DFT results

compound & system & functional & remark & O 1s core-level shift (CLS) referenced to the same atom in the defect-free cell [eV] \\
\hline
Si(001)/SiO2/HfO2 structure with lanthanum incorporated in the gate dielectric & O atom (bonded to 2 Si at 1.64 to 1.65 Å with an angle of 141°; 2.0 Å from the defect's centre; at the Si/SiO2 interface at the channel's lower face) at a Si dangling bond (backed by two Si and one O) with added F (charge 0; 0.2 Å into the amorphous SiO2 from the Si/SiO2 interface at the channel's lower face) in a stack & HSE06 ΔSCF & atoms' shifts narrowly missed their lab check; one small model of the interface & 0.16 \\